According to rev-vdW-DF2, W2Ti2Se3Te5 in P3m1 has a mass per unit volume of 7.586 g cm⁻³, a mean distance to the closest neighbouring atom of 2.656 Å, a lattice parameter along the a axis of 3.528 Å, a c-axis lattice parameter of 27.18 Å and a mean bond length between the Ti site and its 6 nearest neighbours of 2.669 Å.

At the DFT (r2SCAN) level, Be2Zn3Se2Te3 in R3m shows a mass per unit volume of 5.234 g cm⁻³, a mean distance to the closest neighbouring atom of 2.457 Å, a lattice parameter along the a axis of 4.074 Å, a c-axis lattice parameter of 49.99 Å and a mean bond length between the Zn site and its 4 nearest neighbours of 2.532 Å.

At the DFT (PBEsol) level, Ag2SiS2Se in Imm2 shows a mass per unit volume of 4.911 g cm⁻³, a mean distance to the closest neighbouring atom of 2.274 Å, a lattice parameter along the a axis of 3.805 Å, a b-axis lattice constant of 11.56 Å, a c-axis lattice parameter of 5.948 Å and a mean bond length between the Ag site and its 4 nearest neighbours of 2.522 Å.

At the HSE06+D3 level, LaClAt2 in R3m shows a mass per unit volume of 6.168 g cm⁻³, a mean distance to the closest neighbouring atom of 3.183 Å, a lattice parameter along the a axis of 4.866 Å, a c-axis lattice parameter of 23.41 Å and a mean bond length between the Cl site and its 3 nearest neighbours of 2.810 Å.